Simulation summary

- trigonal RbLuW2O8 (P-3m1): r2SCANh computed Eg^dir 6.14 eV, computed band gap with SOC 5.96 eV, ρ_calc 5.39 g/cm³, energy above the convex hull of competing phases 37 meV/atom
- rhombohedral Mg2Br3Cl (R-3m), non-spin-polarized: r2SCAN+rVV10 formation energy per atom -1.84 eV/atom
- hexagonal RaNiO3 (P63/mmc): r²SCAN ΔE for O2 release 3.22 eV per molecule, first-stage gravimetric O2 release capacity 4.8 %
- KB2H7 (Cm), no spin: PBE ρ_calc 0.98 g/cm³, energy of cohesion 3.16 eV/atom
- rhombohedral Cs2OsO4Br2 (R3m): HSE06, on r2SCAN+rVV10's cells dE_g/dP (HSE06) 86.9 meV per GPa
- orthorhombic K3MnAs2 (Ibam): r²SCAN computed band gap 0.00 eV
- NaZnH3 (Pm-3m): PBE volume per atom 10.0 A^3/atom
- rhombohedral Ag3Zn2Cl10 (R-3): r2SCAN+rVV10 ρ_calc 3.11 g/cm³, energy above the convex hull of competing phases 124 meV/atom, energy of cohesion 2.52 eV/atom
- triclinic FeInI4Br (P1): r2SCAN+U volume per atom 50.6 A^3/atom
- ThCuSn (I41md): PBE (remark: metallic, and in good metals electrons carry most of the heat) Debye velocity vD 2.39 km s⁻¹, maximum speed of sound in any direction 4.17 km s⁻¹, speed of the slowest acoustic mode in its slowest direction 1.98 km s⁻¹, longitudinal acoustic impedance of the polycrystalline aggregate 38.0 MRayl, Cahill–Watson–Pohl κL,min at room temperature 0.53 W/(m K)
- trigonal potassium hexafluorovanadate(V) (P-31c): r²SCAN ρ_calc 2.63 g/cm³, energy above the convex hull of competing phases 22 meV/atom, energy of cohesion 4.42 eV/atom
- cubic Mn3Zn (Pm-3n): PBE volume per atom 12.2 A^3/atom
- orthorhombic ScCrB4 (Cmmm): r²SCAN maximum local magnetic moment 1.46 μB, magnetization 0.00 T, absolute DOS spin polarization at EF 0.0 %, energy by which FM order is favored over the best competing order -174 meV per magnetic atom
- BaSiO3 (P212121): r²SCAN formation energy per atom -3.23 eV/atom; vs experiment: formation enthalpy -1597 kJ/mol, or -3.31 eV/atom (298 K)
- monoclinic Gd(OH)2Cl·H2O (P21/m): r2SCAN+rVV10 formation energy per atom -1.88 eV/atom
- Ni11Zn (C2/m): r²SCAN maximum local magnetic moment 0.82 μB, magnetization 0.66 T, absolute DOS spin polarization at EF 68 %, energy by which FM order is favored over the best competing order 46 meV per magnetic atom
- tetragonal Li2YSi2 (I4/mmm): PBE formation energy per atom -0.50 eV/atom
- triclinic zinc metavanadate (P-1): PBEsol, on the structure from r2SCAN, of the electrons alone PBEsol refractive index 1.646, birefringence Δn calculated with PBEsol 0.113
- rhombohedral LaY4N5 (R-3m): G0W0 with the Wannier-Mott model (from r2SCAN) lowest zero-momentum exciton energy EX (G0W0/BSE) 1.14 eV
- orthorhombic NaTa3N5 (Cmcm): PBE magnetization M 0.00 μB per atom
- tetragonal EuRu2P2 (I4/mmm): r2SCAN+rVV10 magnetization M 1.37 μB per atom
- monoclinic manganese thiochromite (C2/m): r²SCAN ρ_calc 3.83 g/cm³, energy above the convex hull of competing phases 49 meV/atom, energy of cohesion 4.20 eV/atom
- monoclinic Ba2Co2O5 (P21): r2SCAN+U maximum local magnetic moment 2.69 μB, magnetization 0.00 T, energy by which FM order is favored over the best competing order -194 meV per magnetic atom
- orthorhombic KCrSe (Cmcm): r²SCAN maximum local magnetic moment 3.79 μB, magnetization 0.00 T, energy by which FM order is favored over the best competing order -125 meV per magnetic atom